Computed values

Rb2MgCaF6 (Fm-3m) | r²SCAN (remark: without LO-TO splitting) | highest phonon wavenumber at q = 0 (without LO–TO splitting) 485 cm-1
HfSc2Zn3 (P4/mmm) | PBEsol (remark: without LO-TO splitting) | highest phonon wavenumber at q = 0 (without LO–TO splitting) 216 cm-1